Computed values

[DFT-LDA] VMo2, (010) slab, film thickness ~11 Å, {110}-oriented with respect to the parent cubic axes, Cr in place of the outermost V: DOS within ~0.2 eV of EF = 0.845 states/eV per atom